Computed values

[DFT (PBEsol)] Ta2Co6B (Fm-3m, #225), (1 1 1)-oriented surface, thickness t = 12.7 Å: mean NN distance = 2.045 Å, separation of the film's two opposite outermost atomic planes = 10.59 Å, minimum interatomic distance = 1.888 Å